Simulation summary

Crystal & Functional & Remark & Cu interstitial(cy) migration barrier along [310] [eV] & Cu interstitial(cy) migration barrier along [$\bar{1}$30] [eV] \\
\hline
Cu diffusion along the Σ5 twist grain boundary on the (001) plane of fcc Rh & PBEsol & the same calculation in r2SCAN missed its lab check; may depend on the cell's width & 0.61 & 0.61 \\